Calculated properties

crystal & symmetry & system & theory & remark & result \\
\hline
rock-salt CaSe & Fm-3m & P substituting for Se, 1 in 16 & DFT-LDA & doubtful: the moment doesn't fit the electron count, so bands are partly filled on this k-mesh & net spin magnetisation per cell 0.778 μ_B; largest atomic spin magnetic moment 0.364 μ_B \\
RhLaGe3 & I4mm & - & GGA-PBEsol & - & average DOS within approximately ±0.2 eV of the Fermi level 0.316 states/eV per atom \\